Task: estimate the DFT-HSE06 result for Ge on Si's site next to interstitial O in α-quartz SiO2 [P3221] (charge +1, spin 1/2, about C1 symmetry, nucleus: O with 1 Si at 1.64 Å and 1 Ge at 1.70 Å, 2.63 Å from the atom with the most spin).
Answer: p-projected spin magnetization within the atom's PAW sphere 0.021 electrons